First-principles data

Compound  Space group  Theory  Remark  Result
SrPrMn2O5F  P21, #4  r2SCAN  4f moments left out  largest atomic magnetic moment 3.38 μ_B; saturation magnetisation μ_0M_s 0.77 T; unsigned degree of spin polarisation at EF 100 %; FM stabilisation energy against the most favourable competing order 20 meV per magnetic atom
SrCuMn2O5  P21/m, #11  r2SCAN+U  -  largest atomic magnetic moment 3.29 μ_B; saturation magnetisation μ_0M_s 0.00 T; FM stabilisation energy against the most favourable competing order -46 meV per magnetic atom
Nb2MnPd  I4/mmm, #139  r2SCAN  the magnetic order is undecided  largest atomic magnetic moment 3.48 μ_B; saturation magnetisation μ_0M_s 0.00 T; unsigned degree of spin polarisation at EF 0.00 %
Co2ZrSe3  R-3m, #166  r2SCAN+rVV10  -  largest atomic magnetic moment 1.55 μ_B; saturation magnetisation μ_0M_s 0.00 T; unsigned degree of spin polarisation at EF 0.00 %; FM stabilisation energy against the most favourable competing order -91 meV per magnetic atom